[r²SCAN] Lu-doped InGaZnO4 (R3m, 6.25% of Zn sites, 7.7×10²⁰ cm⁻³), crystalline, Ga and Zn in distinct layers, ordered neutral dopants, lattice constants fixed at pristine r2SCAN values, SOC neglected (remark: not checked against measurements): energy shift of the top of the valence band on doping, with the cores of the host atoms lined up = -0.076 eV, VBM spectral weight = 86 %, proportion of the VBM wavefunction residing on Lu = 0.3 %, dopant-induced CB edge shift (host-core reference) = -0.005 eV, retained spectral weight at the conduction band minimum (CBM) = 99 %, Lu character of the CBM = 0.8 %
[TASK on r²SCAN geometries] F-43m GaAs host with magnesium incorporated at 1.56% of the gallium lattice positions (3.4×10²⁰ cm⁻³), without spin-orbit coupling, periodic arrangement of neutral dopant atoms, undoped bulk r2SCAN cell dimensions (remark: not checked against measurements): energy shift of the top of the valence band on doping, with the cores of the host atoms lined up = 0.036 eV, VBM spectral weight = 98 %, proportion of the VBM wavefunction residing on Mg = 0.2 %, dopant-induced CB edge shift (host-core reference) = 0.036 eV, retained spectral weight at the conduction band minimum (CBM) = 96 %, Mg character of the CBM = 0.0 %
[r²SCAN on r²SCAN+rVV10 geometries] 2H-WS2 (P63/mmc) with V on 2% of the W sites (3.7×10²⁰ cm⁻³), bulk layered crystal, periodic array of neutral dopants, at the undoped r2SCAN+rVV10 lattice, no spin-orbit coupling (remark: not checked against measurements): energy shift of the top of the valence band on doping, with the cores of the host atoms lined up = 0.052 eV, VBM spectral weight = 97 %, proportion of the VBM wavefunction residing on V = 4.7 %, dopant-induced CB edge shift (host-core reference) = 0.021 eV, retained spectral weight at the conduction band minimum (CBM) = 99 %, V character of the CBM = 2.0 %
[r²SCAN] Si3Ge (space group P-4m2) in which B replaces 3.12% of the Ge atoms (3.8×10²⁰ cm⁻³), ordered alloy, periodically repeated neutral dopants, lattice constants fixed at the undoped r2SCAN values, no SOC (remark: not checked against measurements): energy shift of the top of the valence band on doping, with the cores of the host atoms lined up = 0.034 eV, VBM spectral weight = 99 %, proportion of the VBM wavefunction residing on B = 1.1 %, dopant-induced CB edge shift (host-core reference) = 0.038 eV, retained spectral weight at the conduction band minimum (CBM) = 98 %, B character of the CBM = 0.3 %
[r²SCAN] hexagonal ZnO (P63mc) with Mo substituting for 2.78% of the Zn atoms (1.2×10²¹ cm⁻³), periodically repeated neutral impurity with 3m point symmetry, at the pure host's r2SCAN lattice constants, SOC not included (remark: not checked against measurements): energy shift of the top of the valence band on doping, with the cores of the host atoms lined up = -0.007 eV, VBM spectral weight = 80 %, proportion of the VBM wavefunction residing on Mo = 0.2 %, energy of the minority-spin valence band edge relative to the majority-spin edge = 0.003 eV, dopant-induced CB edge shift (host-core reference) = -0.055 eV, retained spectral weight at the conduction band minimum (CBM) = 98 %
[HSE06 on r²SCAN geometries] P-4m2 phase of Si3Ge in which antimony substitutes for 12.5% of the germanium atoms (1.5×10²¹ dopants per cm³), ordered alloy, periodically repeated neutral dopants, lattice constants fixed at the undoped r2SCAN values, no SOC (remark: not checked against measurements): energy shift of the top of the valence band on doping, with the cores of the host atoms lined up = -0.080 eV, VBM spectral weight = 99 %, proportion of the VBM wavefunction residing on Sb = 5.8 %, dopant-induced CB edge shift (host-core reference) = -0.269 eV, retained spectral weight at the conduction band minimum (CBM) = 93 %, Sb character of the CBM = 10 %
[TASK on r²SCAN geometries] 3C-SiC (F-43m) with As on 6.25% of the Si sites (3.0×10²¹ cm⁻³), periodic array of neutral dopants, at the undoped r2SCAN lattice, no spin-orbit coupling (remark: not checked against measurements): energy shift of the top of the valence band on doping, with the cores of the host atoms lined up = -0.105 eV, VBM spectral weight = 99 %, proportion of the VBM wavefunction residing on As = 1.3 %, dopant-induced CB edge shift (host-core reference) = -0.157 eV, retained spectral weight at the conduction band minimum (CBM) = 99 %, As character of the CBM = 6.9 %
[HSE06 on r²SCAN geometries] c-Ge (Fd-3m) at a substitutional N doping level of 6.8×10²⁰ cm⁻³ (atomic fraction 1.56%), neutral dopants in a periodic supercell, undoped r2SCAN lattice parameters, without SOC, CBM taken at L (remark: not checked against measurements): energy shift of the top of the valence band on doping, with the cores of the host atoms lined up = -0.070 eV, VBM spectral weight = 93 %, proportion of the VBM wavefunction residing on N = 1.6 %
[HSE06 on r²SCAN geometries] In2O3 (Ia-3) with F on 2.08% of the O sites (9.5×10²⁰ cm⁻³), periodic array of neutral dopants, at the undoped r2SCAN lattice, no spin-orbit coupling (remark: not checked against measurements): energy shift of the top of the valence band on doping, with the cores of the host atoms lined up = -0.028 eV, VBM spectral weight = 97 %, proportion of the VBM wavefunction residing on F = 0.0 %, dopant-induced CB edge shift (host-core reference) = -0.164 eV, retained spectral weight at the conduction band minimum (CBM) = 99 %, F character of the CBM = 0.4 %
[r²SCAN] Ti-doped InGaZnO4 (R3m, 6.25% of Zn sites, 7.7×10²⁰ cm⁻³), crystalline, Ga and Zn in distinct layers, ordered neutral dopants, lattice constants fixed at pristine r2SCAN values, SOC neglected (remark: not checked against measurements): energy shift of the top of the valence band on doping, with the cores of the host atoms lined up = -0.071 eV, VBM spectral weight = 78 %, proportion of the VBM wavefunction residing on Ti = 0.2 %, dopant-induced CB edge shift (host-core reference) = -0.023 eV, retained spectral weight at the conduction band minimum (CBM) = 99 %, Ti character of the CBM = 0.3 %
[LAK on r²SCAN geometries] F-43m InP host with beryllium incorporated at 3.7% of the indium lattice positions (7.3×10²⁰ cm⁻³), periodically arranged neutral impurities, cell dimensions from r2SCAN+rVV10 for the undoped crystal, no spin-orbit interaction (remark: not checked against measurements): energy shift of the top of the valence band on doping, with the cores of the host atoms lined up = 0.046 eV, VBM spectral weight = 98 %, proportion of the VBM wavefunction residing on Be = 0.4 %, dopant-induced CB edge shift (host-core reference) = 0.048 eV, retained spectral weight at the conduction band minimum (CBM) = 100 %, Be character of the CBM = 0.8 %
[HSE06 on r²SCAN geometries] In2O3:Nb (Ia-3, 6.25% of In sites, [Nb] = 1.9×10²¹ cm⁻³), neutral dopants periodically arranged on sites of symmetry 2 with 6-fold oxygen coordination, undoped lattice constants from r2SCAN, SOC omitted (remark: not checked against measurements; another form is close in energy, and other methods may prefer it): energy shift of the top of the valence band on doping, with the cores of the host atoms lined up = -0.125 eV, VBM spectral weight = 86 %, proportion of the VBM wavefunction residing on Nb = 0.2 %, energy of the minority-spin valence band edge relative to the majority-spin edge = 0.013 eV, dopant-induced CB edge shift (host-core reference) = -0.085 eV, retained spectral weight at the conduction band minimum (CBM) = 95 %